Computed values

According to r2SCAN+rVV10, AcPdSb [No. 194] has a Vzz at the Sb nucleus of -10.0 ×10²¹ V/m², a Sb-site field-gradient asymmetry parameter of 0.00, a Sb NQCC (absolute value) of 131 MHz and a highest Sb NQR frequency of 39.4 MHz.

According to DFT-r2SCAN, WPd₂Pt₃ [No. 10] has a plasma energy of 5.57 eV, a square root of the mean-square Fermi velocity of 4.90 ×10⁵ m/s, a λ × ρ0 of 8.50 ×10⁻¹⁶ Ω m², a smallest principal plasma frequency of 3.45 eV, a largest intraband plasma frequency of 7.26 eV and a product of bulk resistivity and mean free path (ρ0λ) along the optimal axis of 5.23 ×10⁻¹⁶ Ω m².

At the DFT-r2SCAN level, Nb₅Cu [No. 65] shows a hyperbolic bandwidth of 0.00 eV and a mean interband ε″ (800–2500 nm) of 63.

According to DFT-r2SCAN, Ca₄RuGa [No. 15] has a small-sphere absorption in water over the 400–700 nm range of 24 μm²/μm³ and a small-sphere absorption in water over the 700–1350 nm range of 5.8 μm²/μm³.

At the DFT-r2SCAN level, Pd₈SnSb₂ [No. 8] shows a resistivity–mean free path product along the worst axis of 24.5 ×10⁻¹⁶ Ω m².

At the r2SCAN+rVV10 level, La6Bi3SbTe2 [C2/m] shows an average volume of lanthanum atoms by Bader partitioning of 24.9 Å³, an average volume of bismuth atoms by Bader partitioning of 46.4 Å³, an average volume of antimony atoms by Bader partitioning of 45.4 Å³ and an average volume of tellurium atoms by Bader partitioning of 44.3 Å³.

According to r2SCAN+U, Fe3O4 [Cmcm] has an electron DOS mass mde of 11 m₀, an effective density of states in the conduction band at 300 K of 9.5e+20 cm^-3, a spacing of the two lowest conduction bands in the spin channel of the CBM of 0.00 eV, a hole eff. mass of 9.2 m₀, a density of states effective mass of holes of 12 m₀ and an effective DOS Nv (T = 300 K) of 1e+21 cm^-3.

At the DFT-r2SCAN level, CaMg₃Si₄O₁₂ [No. 5] shows a Si 3p orbital occupancy per atom of 0.9, a centre of gravity of the occupied Si 3p states with respect to the top of the valence band of -4.23 eV, an O 2p orbital occupancy per atom of 5.3 and a centre of gravity of the occupied O 2p states with respect to the top of the valence band of -2.41 eV.

According to DFT-r2SCAN, Hf₈Co₃Cu [No. 21] has a mean Bader charge on hafnium atoms of 0.89 e, a mean Bader charge on cobalt atoms of -1.83 e and a mean Bader charge on copper atoms of -1.61 e.

According to r2SCAN+U, YCr₃(BO₃)₄ [No. 155] has a local magnetic moment on Cr of 2.44 μB.

At the DFT-r2SCAN level, NaAlUO₅ [No. 15] shows a heat of formation of -3.0 eV/atom.

At the DFT-r2SCAN level, Ba₅V₃O₁₂F apatite shows a conduction-band effective mass parallel to the ab plane of 47 m₀ and a c-axis electron effective mass of 5.9 m₀.